Mn4In3Al2O14 (P321) was studied in PBE+U, where its cell volume per atom equals 11.8 Å³/atom.
Within MACE-MPA-0 (machine-learned potential), hexagonal HfB2 (+1.6% [0001] uniaxial strain, lateral dimensions fixed) is found to have a lowest optical-branch frequency at the BZ center (negative for an imaginary mode) of 351.6 cm⁻¹.